DFT results

Hf$_{2}$Nb$_{3}$CN$_{4}$ in Cm, sheared by +3% between the [001] and [010] axes by PBEsol -> nearest-neighbor distance averaged over all atoms 2.170 Å, shortest bond length from N to its first coordination sphere 2.154 Å, d$_{max}$ from N to its first coordination shell 2.367 Å